Computed values

compound; space group; method; enthalpy of formation [eV per atom]
Rb2TiF5; P4/mmm; r2SCAN+rVV10; -3.43
cubic Ge7Te8; Fm-3m, no. 225; r2SCAN+rVV10; -0.01
tetragonal BeSiSb2; I-42d, no. 122; r2SCAN+rVV10; 0.04
trigonal HgCdTe2; P3m1, no. 156; DFT (r2SCAN); -0.38
AuSbTe; C2/m; r2SCAN+rVV10; -0.10
ScAl19N18; P3m1; DFT (r2SCAN); -1.52
rhombohedral YSc(BO3)2; R-3, no. 148; DFT (r2SCAN); -3.31
Na5C4S2; Cmcm; DFT (r2SCAN); -0.65
PbThMo10Re2Se6S10; P-1; DFT (r2SCAN); -0.86
tetragonal TaMoN; P4/nmm, no. 129; DFT (r2SCAN); -0.89
rhombohedral Mg7Co4CuH24; R3m, no. 160; DFT (r2SCAN); -0.21
TlBiO2; Pbcm; DFT (r2SCAN); -1.07
Ti3InN; Pm-3m; DFT (PBEsol); -0.98
hexagonal ScTe; P-6m2, no. 187; DFT (r2SCAN); -1.28
tetragonal ZnGa2SnP4; I-4, no. 82; r2SCANh; -0.41
Cs2Sr2SbAsO6; P21; DFT (r2SCAN); -2.12